Calculated properties

C-type O$_{3}$Sc$_{2}$, vacancy-Zr pair ($\mathrm{v_{Sc}}$–$\mathrm{Zr_{Sc}}$), charge -2, on the Sc site with 6 O at 2.12 Å and the Sc site with 6 O at 2.08 to 2.16 Å, atom: Zr with 6 O at 1.98 to 2.21 Å, part of the defect by PBEsol ΔSCF on r²SCAN geometries (remark: such values missed their lab check, which had only other elements) => Zr 3d core-level shift with respect to Zr_Sc in the +1 charge state -0.92 eV
Cl adsorbed on Al/Ru-terminated RuAl(110), 1.3 Cl atoms/nm², most stable site by rev-vdW-DF2 => Δr$_{max}$ (host atoms) 0.10 angstrom, elastic strain energy stored in the host lattice 0.10 eV
reaction Co(tmeda)Cl2* → Co(CH3N(CH3)CH2CHN(CH3)CH3)Cl2* + H* on Si-terminated CoSi2(111) precovered with 8.1 H per nm², 1.49 nm² cell, tmeda: tetramethylethylenediamine by harmonic transition-state theory on r²SCAN+rVV10//rev-vdW-DF2 (remark: the same calculation in rev-vdW-DF2 missed its lab check on clean surfaces' barriers; an adsorbed state may be short-lived; it may split as it lands; the layer has a lower arrangement that the search missed; the barrier may be too low, as DFT didn't follow the whole path; may be too fast, as any rise to the separated fragments isn't counted) => log10 of the forward rate coefficient in s⁻¹ at 200 °C -5.9, log10 of the forward rate coefficient in s⁻¹ at 300 °C -2.3, log10 of the forward rate coefficient in s⁻¹ at 400 °C 0.2
TiSi$_{2}$(001) (Strukturbericht C54, clean surface), surface Si atom (bonded to 2 Si and 4 Ti, and to Ge of the adsorbate; level with the adsorbate-free surface's top heavy atom; one of 2 alike) beside reacted GeCl4 (split into Ge (on Si) and 4 × Cl (on Ti)), coverage 0.64 per nm² by PBEsol ΔSCF on r²SCAN+rVV10 geometries (remark: its lab check passed, but had no case like this; the thin slab distorts; the surface is metastable, as it has a lower form; other products may be lower) => Si 2p3/2 BE (vs. E$_{F}$, one-point calibration to experiment) 99.41 eV, Si 2p3/2 chemical shift referenced to the substrate's own Si 2p3/2 line 0.25 eV
bilayer of H-WSTe (S-W-Te from the bottom) on H-WSTe (Te-W-S from the bottom) sliding from AbA BcB to AbA CaC stacking, sites lettered from the bottom, anions in capitals by LDA (remark: not checked against measurements) => γ$_{DW}$ (shear, Frenkel-Kontorova) 1.105 eV/nm, tensile domain wall energy (Frenkel-Kontorova model) 1.711 eV/nm, tensile soliton width (Frenkel-Kontorova model) 5.76 nm
hydroxylated α-cristobalite SiO$_{2}$(101) (single silanols, 4.9 OH/nm²), band of the C-O stretch of CO bonded to Ru (the lower in wavenumber of 2 such; one mode per cell) at the reacting site before the step O-Ru(C5H5)(CO)2* + H2O → O-Ru(OH)(CO)2* + CpH (earlier: RuCpEt(CO)2 binds at O-H and loses Et as C2H6), 1.6 nm² cell by r²SCAN+rVV10 => average length of the stretching bonds 1.151 angstrom, k$_{∥}$ (Cartesian, interatomic, along the bond) 100.0 eV/Å²
vacancy-compensated In-doped rocksalt ZnO (In on 12.5% and vacancies on 6.25% of all cation sites), stress-free, one quasi-random Zn39In6O48 cell by PBEsol (remark: not checked against measurements) => a-axis lattice parameter 4.319 angstrom
Mo (space group Im-3m), randomly placed Ga atoms on Mo sites, 12.0 per 100 lattice sites by PBEsol => typical spacing from one gallium atom to the closest other gallium atom 2.97 angstrom, typical nearest-neighbor distance from Ga to Mo 2.69 angstrom, typical spacing from one molybdenum atom to the closest other molybdenum atom 2.65 angstrom
rutile TiO$_{2}$ with 2 Ti replaced by In and 1 by Mo in a supercell of 16 formula units, lowest arrangement found, stress-free, space group P1 by DD-PBE0 on r²SCAN+rVV10 geometries (remark: not checked against measurements; the rutile cell can't hold a distortion that may lower it) => computed band-gap energy 2.95 eV
gas-phase dissociative electron attachment e⁻ + PdCp(OH) → Pd(OH) + Cp⁻ by CCSD(T)//ωB97X-D3(BJ) (remark: not checked against measurements; a ground state's spin is unsure) => thermochemical threshold at 0 K 0.62 eV
theta-TaN (space group P-6m2), Pt migration by the vacancy mechanism, path: the lowest for long-range travel within one plane, on Ta's site, paired with a vacancy of Ta by r2SCAN (remark: not checked against measurements) => ΔP$_{min}$, lowest principal value of the transition-state elastic dipole tensor less the orientational average of the ground-state one (P > 0 for expansion) 0.9 eV, second-largest eigenvalue of the migration dipole tensor P$_{sad}$ − ⟨P$_{gs}$⟩, ground state averaged over its orientations, positive sign for dilation 2.4 eV, largest eigenvalue of ΔP$_{ij}$ = P$_{ij}$(saddle) − ⟨P$_{ij}$(ground state)⟩ averaged over orientations (positive for lattice expansion) 14.2 eV
amorphous In-Ga-Zn oxide (In:Ga:Zn = 3:1:1), In atom (neighbours O at 2.09, 2.12, 2.17, 2.24 and 2.25 Å; nearest metal Ga at 2.97 Å; 6.62 Å from the defect) at an O vacancy holding one H (charge 0; as H on metal; the missing O was bonded to 2 In and 2 Zn; nearest metals Zn at 1.9 Å, In at 2.3 Å, In at 2.3 Å, Zn at 2.5 Å and Zn at 3.1 Å) by HSE06 on r²SCAN geometries (remark: not checked against measurements; a learned potential made the glass; it may ionize in a larger cell; this method's Ga and In couplings were 30 to 70% too small in two measured radicals; the isotropic part lacks core polarization; this form is never the stable one in HSE06) => isotropic hyperfine parameter a for In-115 83.0 MHz, A$_{min}$(¹¹⁵In) (hyperfine principal value of smallest magnitude) 82.0 MHz, ¹¹⁵In A-tensor principal value (middle by absolute value) 82.0 MHz, ¹¹⁵In hyperfine interaction along the principal axis of strongest coupling 85.0 MHz
Ge(100)-(2×1), with one OH and one H on each dimer, and every OH on the same side of the row, surface Ge atom (bonded to H and 2 Ge, and to C of the adsorbate; 1.5 Å below the adsorbate-free surface's top heavy atom) beside reacted C2H4 (inserted into a surface Ge-Ge bond), coverage 0.78 per nm² by HSE06 ΔSCF on r²SCAN+rVV10 geometries (remark: a 3p hole stands in for the 3d one; other products may be lower) => binding energy E$_{b}$ of the germanium 3d5/2 level with respect to the vacuum level of the surface without adsorbates (calibrated to one measured line) 34.17 eV, Ge 3d5/2 chemical shift referenced to the substrate's own Ge 3d5/2 line 0.22 eV
Re substituting for Mo in amorphous Mo$_{2}$C, mean over sites by r2SCAN (remark: not checked against measurements; a learned potential made the glass; sites were chosen for an easy hop of the host's atom) => solute–vacancy binding energy for an adjacent Mo vacancy (positive = attraction) 0.04 eV, hopping barrier to a neighbouring vacant Mo site 1.22 eV, vacancy-mechanism activation energy referenced to Mo self-diffusion, ΔE$_{m}$ − E$_{b}$ with E$_{b}$ positive for attraction 0.31 eV
diamond(100)-2×1, clean, symmetric-dimer model, C atom (bonded to O and 2 C, and to C of the surface; one of 2 alike) of intact adsorbed acetylacetone (enol), coverage 0.99 per nm² by HSE06 ΔSCF on r²SCAN+rVV10 geometries (remark: not checked against measurements; at best metastable, as a reacted form is lower) => ΔE$_{B}$(C 1s) relative to C bonded to O and 2 C in the free Hacac molecule, C–O 1.25 Å, C–C 1.43–1.50 Å -1.15 eV
NV (space group P$\bar{6}$m2), migration of the Cl interstitial, at rest Cl takes a site of N and pushes that atom out, in the fastest direction, along [001], under 1 bar each of HCl and H2, as if the solution stayed dilute and no compound formed by RPBE + harmonic transition-state theory on rescaled r²SCAN geometries and vibrations (remark: not checked against measurements; the lowest interstitial has a host atom off its site, which may take a high barrier to reach; in the undisturbed crystal it would dissolve less, bind to vacancies much more strongly and perhaps move faster; the small cell strains the interstitial, raising its energy; the small cell strains the saddle, raising its energy; one saddle of the network is mostly a move of host atoms, with an assumed prefactor; a lower path may have been missed) => common logarithm of the permeability coefficient in atoms per metre per second at 100 °C -172.0, common logarithm of the permeability coefficient in atoms per metre per second at 400 °C -88.0, common logarithm of the permeability coefficient in atoms per metre per second at 800 °C -48.8